Q: What does r2SCAN give for LaNi3B [Imma]?
A: The bulk modulus is 127 GPa.

Task: estimate the r2SCAN+rVV10 result for Pb6MgGe7O21 [R-3].
Answer: bulk modulus 51 GPa

Q: What does PBE give for Pt2Sn3 [P6_3/mmc]?
A: The bulk modulus is 103 GPa.

Task: estimate the r2SCAN result for ZrTiHgZn [F-43m].
Answer: bulk modulus 119 GPa

Q: What does PBE give for Re2O5F [P4/mmm]?
A: The bulk modulus is 208 GPa.

Q: What does r2SCAN give for RbInO2 [R-3m]?
A: The bulk modulus is 99 GPa.

Q: What does r2SCAN+rVV10 give for NaSmB4O8 [P2_12_12]?
A: The bulk modulus is 72 GPa.

Task: estimate the r2SCAN result for HfCo2B2 [Fddd].
Answer: bulk modulus 228 GPa

Task: estimate the r2SCAN result for GdV2Ru4Si2 [P4/nmm].
Answer: bulk modulus 194 GPa

Q: What does r2SCAN give for Zr2BeN [Cmcm]?
A: The bulk modulus is 166 GPa.

Q: What does r2SCAN+rVV10 give for RbScO2 [P63/mmc]?
A: The bulk modulus is 110 GPa.

Task: estimate the r2SCAN+U result for Rb2VCl4F [P4/mmm].
Answer: bulk modulus 19 GPa